Crystal  Symmetry  Case  Theory  Remark  Result  lab value
hafnium niobium tungsten carbide (Hf2Nb2WC5)  R3m, rhombohedral  neutral O interstitial defect (O_i), 40 atoms per supercell  DFT (PBEsol)  -  DOS near EF (about ±0.4 eV) 0.291 states/eV per atom  -
Ca2ZnSn  P4/mmm  neutral Ca vacancy, 32-atom cell  HSE06 hybrid DFT  -  DOS near EF (about ±0.4 eV) 0.298 states/eV per atom  -
Co-Pt compound CoPt3  I4/mmm, tetragonal  -  HISS  -  DOS near EF (about ±0.4 eV) 0.509 states/eV per atom; near-EF spin polarization -44.96 %; highest spin moment of any atom 2.481 Bohr magnetons  CoPt3 (Cu3Au type, Pm-3m): ordered moment = 1.64 μB (for Co, atomically ordered)
WC-type ZrTe  -  Se atom occupying a Te lattice site (Se_Te), 1-in-18 replacement  DFT-LDA  -  DOS near EF (about ±0.4 eV) 0.307 states/eV per atom  -
Sr-Au-Cu compound SrAu2Cu  R-3m, rhombohedral  -  DFT (PBEsol)  -  DOS near EF (about ±0.4 eV) 0.305 states/eV per atom  -
In-Ga compound In6Ga  C2/m, monoclinic  Cd atom occupying an In lattice site (Cd_In) (next to 2 Ga and 10 In), 1-in-24 replacement  OFR2  -  DOS near EF (about ±0.4 eV) 0.402 states/eV per atom  -
Sc4InSeS2  P2/m, monoclinic  -  r2SCAN meta-GGA  -  DOS near EF (about ±0.4 eV) 0.464 states/eV per atom  -
magnesium antimonide (Mg15Sb)  P-6m2, hexagonal  Ag atom occupying a Mg lattice site (Ag_Mg) (site 2 of 5), 1-in-45 replacement  DFT (PBEsol)  -  DOS near EF (about ±0.4 eV) 0.398 states/eV per atom  -
W-Nb compound WNb6  C2/m, monoclinic  -  DFT (PBEsol)  -  DOS near EF (about ±0.4 eV) 1.197 states/eV per atom  -
Ge3Bi2S6  R3m, rhombohedral  neutral native Bi interstitial (Bi_i), 33 atoms per supercell  rVV10  -  DOS near EF (about ±0.4 eV) 0.190 states/eV per atom  -
titanium niobium oxide (TiNbO4)  Pmma, orthorhombic  -  TASK  -  DOS near EF (about ±0.4 eV) 0.285 states/eV per atom; near-EF spin polarization 91.81 %; highest spin moment of any atom 0.613 Bohr magnetons  -
Ta-Pt-Ga compound TaPt6Ga  P4/mmm, tetragonal  neutral Ta-site vacancy (V_Ta), 32 atoms per supercell  HSE06 hybrid DFT  -  DOS near EF (about ±0.4 eV) 0.430 states/eV per atom  -
Nb3Te4  P63/m  Ag substituting for Nb, 1 in 12  DFT (PBEsol)  -  DOS near EF (about ±0.4 eV) 0.454 states/eV per atom  -
Pd-In compound Pd2In3  P-3m1, trigonal  -  r2SCAN meta-GGA  -  DOS near EF (about ±0.4 eV) 0.270 states/eV per atom  -
Ta-Fe-Zn compound TaFe4Zn  F-43m, cubic  neutral Zn-site vacancy (V_Zn), 24 atoms per supercell  r2SCAN meta-GGA  -  DOS near EF (about ±0.4 eV) 0.735 states/eV per atom; near-EF spin polarization -20.21 %; total magnetization of the cell 27.69 Bohr magnetons; highest spin moment of any atom 2.219 Bohr magnetons  -
barium gallium silicide (Ba5GaSi2)  I4/mcm, tetragonal  neutral native Si interstitial (Si_i), 32 atoms per supercell  DFT (PBEsol)  -  DOS near EF (about ±0.4 eV) 0.808 states/eV per atom  -
Mg-Zn-Al compound Mg6ZnAl  P-6m2, hexagonal  Hg atom occupying an Al lattice site (Hg_Al), 1-in-6 replacement  HSE03  -  DOS near EF (about ±0.4 eV) 0.323 states/eV per atom  -
Mg-In compound Mg4In3  P63/m, hexagonal  Si atom occupying an In lattice site (Si_In), 16.7% Si substitution  DFT-LDA  -  DOS near EF (about ±0.4 eV) 0.429 states/eV per atom  -
Co-Pd compound Co3Pd2  P3m1, trigonal  Fe atom occupying a Co lattice site (Fe_Co) (site 6 of 6), 16.7% Fe substitution  DFT (PBEsol)  -  DOS near EF (about ±0.4 eV) 0.936 states/eV per atom; near-EF spin polarization -54.56 %; total magnetization of the cell 12.72 Bohr magnetons; highest spin moment of any atom 2.873 Bohr magnetons  -
zinc vanadium oxide (ZnV2O4)  P3m1, trigonal  neutral native O interstitial (O_i), 42 atoms per supercell  r²SCAN+rVV10  -  DOS near EF (about ±0.4 eV) 0.299 states/eV per atom; near-EF spin polarization 78.46 %; total magnetization of the cell 20.69 Bohr magnetons; highest spin moment of any atom 1.899 Bohr magnetons  -
platinum boride (Pt2B)  P63/mmc, hexagonal  In atom occupying a Pt lattice site (In_Pt), 1-in-16 replacement  r²SCAN+SOC  -  DOS near EF (about ±0.4 eV) 0.389 states/eV per atom  -
yttrium vanadium oxide (Y2V2O7)  Fd-3m, cubic  Ta atom occupying a vanadium lattice site (Ta_V), 1-in-8 replacement  MS0  doubtful: the average over energy may be far from the value at the Fermi level itself, and can even change the other way  DOS near EF (about ±0.4 eV) 0.108 states/eV per atom  -
copper manganese iron oxide (CuMnFe4O8)  F-43m, cubic  neutral Fe-site vacancy (V_Fe), 28 atoms per supercell  DFT (PBEsol)  -  DOS near EF (about ±0.4 eV) 0.812 states/eV per atom; near-EF spin polarization -48.33 %; total magnetization of the cell 19.78 Bohr magnetons; highest spin moment of any atom 3.340 Bohr magnetons  -
tistarite (Ti2O3)  -  -  GFN1-xTB (tight binding)  -  DOS near EF (about ±0.4 eV) 1.625 states/eV per atom  -